Computed values

Calculations on InSc₄YN₆ (P-3m1, no. 164) with HISS yield a calculated largest energy gap near the Fermi level of 1.847 eV and a calculated HOMO-LUMO gap of 1.847 eV.
With r2SCAN+rVV10, we obtain for the (010) face of Ni₅Ru (Pmmn, no. 59) (11.2 Å thin film) a total magnetic moment per atom of 0.94 μB per atom.
Calculations on a slab cut parallel to the (010) plane of Zr₃Fe₂Si₄ (slab thickness of about 8 Å, indexed in the ordered cell, Fe atoms nearest the surface replaced with Mn) with HSE06 yield an average DOS within approximately ±0.2 eV of the Fermi level of 0.344 states/eV per atom, a spin polarisation of the electronic states near the Fermi level of -8.05 % and a maximum spin magnetic moment on a single atom of 3.931 Bohr magnetons.
With LDA, we obtain for In on the Mg site in Sn₂ZnMgAs₄ (I-4, no. 82) (1-in-5 replacement) (remark: doubtful: it includes the strain energy of another functional's geometry) an energy of substitution of 1.00 eV.
With HSEsol, we obtain for the (100) face of CoSc₅ (C2/m, no. 12) (10.1 Å thin film) (remark: doubtful: it includes the strain energy of another functional's geometry) a surface energy of 1.23 J/m2.
Calculations on the (11-20) surface of LaOH (R-3m) (10.0 Å film) with r2SCAN yield an electron affinity of 1.05 eV.
With HSE06, we obtain for the (100) face of silver thiogallate (Pmn2₁, no. 31) (7.8 Å thin film) an electron affinity of 3.81 eV.
With LDA, we obtain for Ga substituting for Pd in PdSnSe3 (C2/m) (1 in 6) (remark: doubtful: it includes the strain energy of another functional's geometry) an energy of substitution of 0.03 eV.